DFT results

When the gas-phase dissociation SnCpCl3⁺ → SnCpCl2⁺ + Cl is calculated with ωB97M-V//ωB97X-D3(BJ) (remark: not checked against measurements), the 0 K dissociation energy is 2.52 eV.

When one Kr atom in non-crystalline HfO$_2$ (guest stationary in the most stable position of one cell, its centre 0.35 Å from the nearest atom of the empty glass, nearest guest–host pair Kr–O at 2.79 Å) is calculated with r2SCAN+rVV10 (remark: a learned potential made the glass; bonds of the glass change), the highest harmonic frequency of the guest (host atoms fixed) is 180 cm^-1, the harmonic vibrational frequency of the guest's 2nd highest mode with the glass atoms frozen is 120 cm^-1 and the 3rd highest harmonic vibrational wavenumber of the guest in the rigid glass is 90 cm^-1.

When rhombohedral Cs$_4$Au$_7$Sn$_2$ (R-3m, no. 166) (r2SCAN-optimized geometry) is calculated with r²SCAN, the ρ₀λ product along a (constant mean free path approximation) is 65.3 ×10⁻¹⁶ Ω m², the (ρ₀λ)_c, constant mean free path is 34.2 ×10⁻¹⁶ Ω m² and the ratio λ/⟨σ⟩ of mean free path to direction-averaged conductivity (constant λ) is 50.1 ×10⁻¹⁶ Ω m².

When tin in place of indium plus added hydrogen close to where amorphous Al$_2$O$_3$ meets the (001) surface of bixbyite-phase In$_2$O$_3$ (0.9 Å inside the bixbyite In$_2$O$_3$ layer, measured from interface 1) is calculated with r²SCAN (remark: one site in one model; the passivant doesn't stay bonded at the defect; its depth differs with its charge; not checked against measurements), the E$_b$(H) at constant q = +1 (vs. free H atom, E$_b$ > 0 means bound) is -0.18 eV.

When the reaction N-H* + N-Hf(NEtMe)3* → (N)2Hf(NEtMe)2* + HNEtMe (later ligand exchange; following N-H* + Hf(NEtMe)4 → N-Hf(NEtMe)3* + HNEtMe; the grafted Hf is bonded to one NH and one NH2 of the surface) on beta-Si$_3$N$_4$ (0001) surface, 6.0 NH$_2$/nm² + 6.0 NH/nm² (A = 1.50 nm² per surface cell) is calculated with HSE06-D3(BJ)//r2SCAN+rVV10 (remark: not checked against measurements), the E$_{rxn}$ to fully separated products is 0.34 eV, the reaction energy to separated products at the most favourable site found is 0.24 eV, the ΔE$_r$ to the adsorbed product state, prior to desorption is -0.04 eV and the product desorption energy is 0.37 eV.

When the conversion of MoO$_2$(NH)Br* and H* to MoO$_2$(NH)* and HBr* on the mixed Mo–N termination of β-Mo$_2$N(001) is calculated with harmonic transition-state theory on optB88-vdW//rev-vdW-DF2 (remark: the same calculation in rev-vdW-DF2 missed its lab check on barriers; the program warned about an electronic state; only an estimate, as no saddle converged), the log10 of the site-normalized forward rate constant in s⁻¹ at unit coverages, 200 °C is -15.7, the log10 of the site-normalized forward rate constant in s⁻¹ at unit coverages, 300 °C is -10.3 and the log10 of the site-normalized forward rate constant in s⁻¹ at unit coverages, 400 °C is -6.6.

When imidazole adsorbed on bare Mo(110) (molecular adsorbate, areal density 0.89 nm⁻²) is calculated with r2SCAN+rVV10, the shortest N-Mo bond length between adsorbate and surface is 2.16 Å, the shortest C-Mo bond length between adsorbate and surface is 2.14 Å, the largest change in C-N bond length on adsorption is 0.143 Å, the largest adsorption-induced change in C-C bond length is 0.093 Å and the largest change in C-H bond length on adsorption is 0.018 Å.

When a T-phase (P4mm) BaTiO$_3$ (001) layer between two grounded Au (001) contacts (16 cation planes thick, ending in TiO2 below and BaO above, fcc Au strained to fit the film, abrupt single-domain model, polarized toward the top interface, planes counted from the interface that the polarization points away from) is calculated with r2SCAN+rVV10 (remark: not checked against measurements), the local density of states at the Fermi energy in cation plane 7 is 2.8e-05 per eV per cation, the local density of states at the Fermi energy in cation plane 8 is 2.1e-07 per eV per cation, the local density of states at the Fermi energy in cation plane 9 is 7.8e-06 per eV per cation, the local density of states at the Fermi energy in cation plane 10 is 1.7e-07 per eV per cation, the local density of states at the Fermi energy in cation plane 11 is 5.6e-05 per eV per cation and the local density of states at the Fermi energy in cation plane 12 is 3.8e-06 per eV per cation.

When an ordered monolayer of the silanetriol C4H12O3Si (O-H* + R-Si(OH)3 → O-Si(OH)2R* + H2O, R = butyl) on α-cristobalite SiO2(101) with 4.9 single silanols per nm² is calculated with optB88-vdW on rev-vdW-DF2 geometries (remark: this kind of calculation missed its lab check; the silanes aren't cross-linked), the molecular surface concentration (2.45 or 4.9, whichever has the lower energy per molecule) is 2.45 molecules/nm².

When the point defect $\mathrm{Mg_{In}}$ in bixbyite indium oxide (charge 0, spin 1/2, on the In site with 6 O at a mean 2.19 Å, about C2 symmetry, nucleus: In with 6 O at 2.12 to 2.24 Å, 4.45 Å from the atom with the most spin, mean of 2 alike) is calculated with PBEsol on HSE06 geometries (remark: a lower, rearranged state exists), the ¹¹⁵In nuclear quadrupole coupling constant is 137 MHz and the N↑ − N↓ in the atom's Voronoi cell is 0.000 electrons.

When a 4-layer stack of MoSi2N4 in AbBcBbA BcCaCcB CaAbAaC AbBcBbA stacking (stacking written from the bottom layer up, anion sites capitalized) is calculated with rev-vdW-DF2 (remark: not checked against measurements), the lattice constant (fixed at the monolayer value) is 2.903 Å, the interlayer binding energy per van der Waals gap is 22.92 meV/Å^2, the electrostatic potential offset between vacuum plateaus (top minus bottom) is 410.8 mV and the 2D electric polarization along the upward surface normal is 3.637 pC/m.

When an O atom (neighbours Ga at 1.85 Å (which has 4 O), Zn at 2.11 Å (4 O), Zn at 2.14 Å (4 O), In at 2.17 Å (6 O)) in amorphous InGaZnO4 (defect-free, quenched sample 2, 1 eV broadening, energy scale calibrated to ZnO's measured peak) is calculated with r2SCAN with a full core hole (remark: such values missed their lab check; a learned potential made the glass), the O K-edge absorption onset at a cross section of 0.25 Mb is 532.64 eV, the O K-edge absorption centroid position in the 528–548 eV window is 538.15 eV, the O K-edge XAS peak position (1st of 2 peaks) is 534.4 eV and the photon energy of O K-edge absorption peak 2 of 2 is 538.0 eV.